Simulation summary

When interstitial Ag in SrCa2O3 (P-3m1) is calculated with r²SCAN, against HSE06's band edges, the donor CTL below the CB minimum is 0.48 eV and the trap depth of the deepest defect level, relative to the nearest band edge is 0.53 eV.
When manganese on the indium site (MnIn) in In₂BaSe₄ (Fddd) is calculated with r²SCAN+rVV10, against HSE06's band edges, the donor CTL below the CB minimum is 2.24 eV, the acceptor level position above Ev is 1.00 eV and the trap depth of the deepest defect level, relative to the nearest band edge is 1.00 eV.
When a copper interstitial (Cuᵢ) in Ga₅Bi₃O₁₂ (Ia3̄d) is calculated with r²SCAN, against HSE06's band edges, the donor CTL below the CB minimum is 0.80 eV, the acceptor level position above Ev is 3.60 eV and the trap depth of the deepest defect level, relative to the nearest band edge is 1.27 eV.
We ran r²SCAN, against HSE06's band edges on bismuth on the silicon site (BiSi) in Zn₂GeSiP₄ (I4̄) and found that its donor CTL below the CB minimum is 0.73 eV, its acceptor level position above Ev is 1.72 eV and its trap depth of the deepest defect level, relative to the nearest band edge is 0.73 eV.